Computed values

compound & space group & method & result \\
\hline
AgGeInSe$_4$ & I$\bar{4}$, No. 82 & r2SCAN+rVV10 and r2SCAN & elastic constant (C16) 0.0 GPa \\
Au$_2$GeS$_3$ & Cmc2$_1$, No. 36 & r2SCAN+rVV10 and r2SCAN & elastic constant (C11) 20.8 GPa; elastic constant (C12) 17.6 GPa; elastic constant (C13) 18.5 GPa; elastic constant (C22) 61.4 GPa; elastic constant (C23) 33.5 GPa; elastic constant (C33) 51.6 GPa \\
Sr$_2$InTiS$_5$ (strontium indium titanium sulfide) & Cmc2$_1$, No. 36 & r2SCAN and HSE06 & elastic constant (C11) 111 GPa; elastic constant (C12) 27.0 GPa; elastic constant (C13) 31.5 GPa; elastic constant (C22) 72.6 GPa; elastic constant (C23) 35.4 GPa; elastic constant (C33) 75.7 GPa \\
C$_3$H$_5$N$_5$O$_3$Zn & Cc, No. 9 & r2SCAN+rVV10 and r2SCAN & elastic constant (C44) 12.6 GPa; elastic constant (C55) 8.4 GPa; elastic constant (C66) 27.8 GPa; elastic constant (C15) 12.5 GPa; elastic constant (C25) 1.4 GPa; elastic constant (C35) 6.2 GPa \\
ScSnF$_7$ (scandium tin fluoride) & P2$_1$, No. 4 & r2SCAN meta-GGA & elastic constant (C44) 39.4 GPa; elastic constant (C55) 23.6 GPa; elastic constant (C66) 92.1 GPa; elastic constant (C15) 0.8 GPa; elastic constant (C25) -4.6 GPa; elastic constant (C35) -10.4 GPa \\
Al$_3$CrS$_6$ (aluminum chromium sulfide) & R3, No. 146 & r2SCAN and HSE06 & elastic constant (C15) -2.2 GPa \\
Ba$_2$F$_6$OSn & Cc, No. 9 & r2SCAN meta-GGA & elastic constant (C46) 3.5 GPa \\
Zn$_2$Sn$_3$O$_8$ (zinc tin oxide) & P6$_3$mc, No. 186 & r2SCAN meta-GGA & elastic constant (C11) 308 GPa; elastic constant (C12) 131 GPa; elastic constant (C13) 85.2 GPa; elastic constant (C33) 153 GPa; elastic constant (C44) 29.6 GPa \\
AgZnGaS$_3$ (silver zinc gallium sulfide) & Cm, No. 8 & r2SCAN meta-GGA & elastic constant (C44) 32.4 GPa; elastic constant (C55) 27.4 GPa; elastic constant (C66) 17.4 GPa; elastic constant (C15) 0.2 GPa; elastic constant (C25) -7.0 GPa; elastic constant (C35) 11.7 GPa \\
CNiO$_4$ & P2$_1$, No. 4 & r2SCAN+U and HSE06 & elastic constant (C11) 149 GPa; elastic constant (C12) 41.1 GPa; elastic constant (C13) 53.2 GPa; elastic constant (C22) 95.1 GPa; elastic constant (C23) 47.9 GPa; elastic constant (C33) 196 GPa \\
AsPSiZn & Cc, No. 9 & r2SCAN meta-GGA & elastic constant (C44) 70.4 GPa; elastic constant (C55) 70.5 GPa; elastic constant (C66) 39.6 GPa; elastic constant (C15) -0.8 GPa; elastic constant (C25) 1.2 GPa; elastic constant (C35) -1.1 GPa \\
Ag$_2$GeS$_2$Se$_2$Sr & C2, No. 5 & r2SCAN meta-GGA & elastic constant (C11) 75.0 GPa; elastic constant (C12) 36.2 GPa; elastic constant (C13) 37.8 GPa; elastic constant (C22) 49.3 GPa; elastic constant (C23) 35.9 GPa; elastic constant (C33) 73.8 GPa \\